{"compound": "platinum gold germanide (Pt2AuGe4)", "space_group": "C2/m, No. 12", "method": "r2SCAN", "small-sphere absorption in water over the 400–700 nm range [μm²/μm³]": 14, "small-sphere absorption in water over the 700–1350 nm range [μm²/μm³]": 3.9}
{"compound": "barium beryllium chloride (BaBeCl4)", "space_group": "Pnna, No. 52", "method": "r²SCAN+rVV10", "mh* (∥ a) [m_0]": 1.6, "hole mass along the b-axis [m_0]": 4.3, "m*h,∥c [m_0]": 7.7}